Simulation summary

formula & symmetry & system & method & remark & ¹¹B isotropic HFCC [MHz] & dipolar hyperfine coupling T of ¹¹B (A∥ = a_iso + 2T) [MHz] \\
\hline
BN & No. 216 & complex of carbon on the nitrogen site and magnesium on the boron site (C_{N}–Mg_{B}), charge -1, spin 1/2, about C3v symmetry, nucleus: B with 4 N at 1.56 to 1.57 Å, 2.71 Å from the atom with the most spin, mean of 3 alike & HSE06 hybrid DFT & in a test radical the isotropic part was over 25% off the all-electron value & -0.08 & 1.12 \\